Compound, System, Method, Remark, Result
Ru(0001) (clean surface), "reaction [C6H5O]* + Hf(NMe2)4 → NMe2* + [C6H5O]Hf(NMe2)3* (Hf(NMe2)4 = tetrakis(dimethylamido)hafnium) at a full inhibitor layer of phenol (bound by phenol → C6H5O* + ½ H2; 2.5 per nm²), 1.57 nm² cell", optB88-vdW//r²SCAN+rVV10, not checked against measurements, E(adsorbed products) − E(separated reactants) -0.80 eV
bare W(110), "reaction MoOF4 → MoF4* + O* at a full inhibitor layer of aniline (bound by aniline → C6H6N* + ½ H2; 2.7 per nm²), less one molecule per cell,, 1.48 nm² cell", r²SCAN+rVV10, not checked against measurements, E(adsorbed products) − E(separated reactants) -4.78 eV
clean TiN(100), "reaction [C4H9S]* + ZnEt2 → Et* + [C4H9S]ZnEt (ZnEt2 = diethylzinc) at a full inhibitor layer of butanethiol (bound by BuSH → C4H9S* + ½ H2; 5.6 per nm²), 1.78 nm² cell", r²SCAN+rVV10, not checked against measurements; in the adsorbed product the ligand only bridges to the surface; the reference layer relaxed to a lower form, E(adsorbed products) − E(separated reactants) 1.10 eV
"amorphous WO₃ with a surface OH density of 4.1 per nm², a proxy for native tungsten oxide, with the product of O-H* + MoOF₄ → O-MoOF₃* + HF in place", "reaction MoOF3* + H2 → MoHF3(OH)*, 1.46 nm² cell", r²SCAN+rVV10, not checked against measurements; one patch of a glass that a learned potential made; the precursor's own reaction is doubtful, "reaction energy from the separated reactants to the adsorbed products, with the surface annealed 0.87 eV"
"Si₀.₅Ge₀.₅(100) with OH on the Si end and H on the Ge end of each dimer, placed on alternate sides of the row", "reaction Ge-H* + Ru(tmm)(CO)3 → Ge-Ru(CO)3(tmm·H)* (Ru(tmm)(CO)3 = tricarbonyl(trimethylenemethane)ruthenium) at a full inhibitor layer of (dimethylamino)trimethylsilane (bound by SiMe3(NMe2) + H* → SiC3H9* + C2H7N; 3.3 per nm²), less one molecule per cell,, 1.22 nm² cell", rev-vdW-DF2//r²SCAN+rVV10, not checked against measurements; one random arrangement of the alloy, E(adsorbed products) − E(separated reactants) 0.96 eV
Cu(111) (clean surface), "reaction Hf(NMe2)4 → Hf(NMe2)3* + NMe2* (Hf(NMe2)4 = tetrakis(dimethylamido)hafnium) at a full inhibitor layer of isopropanol (bound by iPrOH → C3H7O* + ½ H2; 3.4 per nm²), less one molecule per cell,, 1.48 nm² cell", optB88-vdW//r²SCAN+rVV10, "not checked against measurements; the inhibitors move aside, over an unknown barrier", E(adsorbed products) − E(separated reactants) 0.29 eV
amorphous HfO₂ film surface with an areal OH density of 6.7/nm², "reaction O-H* + Hf(NMe2)4 → O-Hf(NMe2)3* + HNMe2 (Hf(NMe2)4 = tetrakis(dimethylamido)hafnium) at a full inhibitor layer of 1-octanethiol (bound by OctSH + OH* → C8H17S* + H2O; 4.2 per nm²), less one molecule per cell,, 1.19 nm² cell", rev-vdW-DF2//r²SCAN+rVV10, "not checked against measurements; a surface atom is drawn up, over an unknown barrier; one patch of a glass that a learned potential made", E(adsorbed products) − E(separated reactants) 0.56 eV
amorphous SiO₂ film surface with an areal OH density of 4.1/nm², "reaction O-[C10H23Si]* + MoO2Cl2 → O-MoOCl2(O[C10H23Si])* at a full inhibitor layer of (dimethylamino)dimethyl(octyl)silane (bound by SiMe2(nOct)(NMe2) + H* → SiC10H23* + C2H7N; 2.8 per nm²), 1.45 nm² cell", ωB97M-V//r²SCAN+rVV10, not checked against measurements; one patch of a glass that a learned potential made; the slab has a lower form, E(adsorbed products) − E(separated reactants) -0.24 eV
beta-Si₃N₄ (0001) with 6.0 OH and 6.0 NH groups per nm², "reaction O-H* + Mo(PhEt)2 → O-Mo(PhEt)(PhEt·H)* (Mo(PhEt)2 = bis(ethylbenzene)molybdenum), 1.50 nm² cell", rev-vdW-DF2//r²SCAN+rVV10, not checked against measurements; the slab has a lower form, E(adsorbed products) − E(separated reactants) -0.21 eV
"amorphous MoO3 with 4.1 OH per nm² (a model of molybdenum's native oxide), carrying the product of O-H* + Ru(EtCp)2 → O-Ru(EtCp)* + EtCpH", "reaction Ru(EtCp)* + H2 → RuH* + EtCpH, 1.46 nm² cell", HSE06-D3(BJ)//r²SCAN+rVV10, not checked against measurements; one patch of a glass that a learned potential made, reaction energy from the separated reactants to the separated products 2.46 eV
Pt(111) (clean surface), "reaction MoO2(acac)2 → MoO(acac)2* + O* (MoO2(acac)2 = bis(acetylacetonato)dioxomolybdenum), 1.67 nm² cell", optB88-vdW//r²SCAN+rVV10, not checked against measurements; its electronic state is in doubt, E(adsorbed products) − E(separated reactants) -1.25 eV
amorphous Al₂O₃ film surface with an areal OH density of 7.2/nm², "reaction [C6H5FN]* + MoCl5 → Cl* + [C6H5FN]MoCl4 at a full inhibitor layer of FC6H4NH2 (bound by FC6H4NH2 + OH* → C6H5NF* + H2O; 3.6 per nm²), 1.11 nm² cell", HSE06-D3(BJ)//r²SCAN+rVV10, not checked against measurements; one patch of a glass that a learned potential made; the slab has a lower form, reaction energy from the separated reactants to the separated products -0.06 eV
amorphous Ta2O5 with 4.7 OH per nm², "reaction O-H* + Mo(MeCp)(CO)2(NO) → O-Mo(CO)2(NO)* + MeCpH (Mo(MeCp)(CO)2(NO) = dicarbonyl(methylcyclopentadienyl)(nitrosyl)molybdenum), 1.27 nm² cell", ωB97M-V//r²SCAN+rVV10, not checked against measurements; one patch of a glass that a learned potential made; the slab has a lower form, "reaction energy from the separated reactants to the separated products -0.32 eV; reaction energy including product desorption, relative to the separated reactants, with the surface annealed -0.67 eV"
adsorbate-free (010) face of NiSi (Miller indices referred to the Pnma cell with b shortest), "reaction Mo(CO)6 → Mo(CO)5* + CO*, 1.13 nm² cell", optB88-vdW//r²SCAN+rVV10, not checked against measurements; the slab has a lower form, E(adsorbed products) − E(separated reactants) -1.77 eV
Si(100)-(2×1) surface with one NH₂ and one H per dimer and all NH₂ groups aligned on one side of the row, "reaction Si-H* + HfCp(NMe2)3 → Si-Hf(C5H5)(NMe2)2* + HNMe2 (HfCp(NMe2)3 = (cyclopentadienyl)tris(dimethylamido)hafnium), 1.18 nm² cell", ωB97M-V//r²SCAN+rVV10, not checked against measurements, E(adsorbed products) − E(separated reactants) -0.40 eV; reaction energy from the separated reactants to the separated products -0.02 eV; reaction energy for desorption of the gaseous product 0.38 eV
hydroxyl-covered hexagonal La₂O₃(0001) (OH coverage 10.0 nm⁻²), "reaction MoO2Cl2 → MoO2Cl* + Cl* at a full inhibitor layer of aniline (bound by aniline + OH* → C6H6N* + H2O; 3.3 per nm²), less one molecule per cell,, 1.20 nm² cell", HSE06-D3(BJ)//r²SCAN+rVV10, "not checked against measurements; the slab has a lower form; the surface has many forms, and lower ones may exist", E(adsorbed products) − E(separated reactants) -1.76 eV
"AlN(0001), with NH2 on three in four of the top Al atoms and NH3 on the rest, carrying the product of RuCpEt(CO)2 → Ru(C5H5)Et(CO)* + CO", "reaction Ru(C5H5)Et(CO)* + H2 → RuH(C5H5)(CO)* + C2H6, 1.00 nm² cell", ωB97M-V//r²SCAN+rVV10, not checked against measurements; the polar slab has an unscreened field; the precursor's own reaction is doubtful, reaction energy from the separated reactants to the separated products -1.01 eV
"hydroxylated monoclinic ZrO2(-111), with 4.5 bridging OH per nm²", "reaction [C2H5O]* + MoCl5 → Cl* + [C2H5O]MoCl4 at a full inhibitor layer of ethanol (bound by EtOH + OH* → C2H5O* + H2O; 4.5 per nm²), less one molecule per cell,, 1.33 nm² cell", optB88-vdW//r²SCAN+rVV10, not checked against measurements; in the adsorbed product the ligand only bridges to the surface, E(adsorbed products) − E(separated reactants) -2.06 eV
Co(0001) (clean surface), "reaction Mo(PhEt)2 → Mo(PhEt)* + PhEt* (Mo(PhEt)2 = bis(ethylbenzene)molybdenum), 1.47 nm² cell", RPBE//r²SCAN+rVV10, not checked against measurements; a structure isn't fully relaxed, E(adsorbed products) − E(separated reactants) 0.09 eV
"bare TaN(100), cubic phase, distorted", "reaction Hacac → acac* + H* (by O-H scission, with the H going to the surface's N; Hacac = acetylacetone (enol)), 1.54 nm² cell", r²SCAN+rVV10, not checked against measurements; a structure isn't fully relaxed; its electronic state is in doubt; the ideal slab's distortion is peculiar to this cell, E(adsorbed products) − E(separated reactants) -3.53 eV
molybdenum (110) surface with an ordered (2×1) oxygen adlayer in three-fold hollows at half-monolayer coverage, "reaction Hf(NMe2)4 → HfC6H18N3* + C2H6N* (Hf(NMe2)4 = tetrakis(dimethylamido)hafnium) at a full inhibitor layer of aniline (bound by aniline → C6H6N* + ½ H2; 3.9 per nm²), less one molecule per cell,, 1.82 nm² cell", r²SCAN+rVV10, "not checked against measurements; the inhibitors move aside, over an unknown barrier", E(adsorbed products) − E(separated reactants) -0.24 eV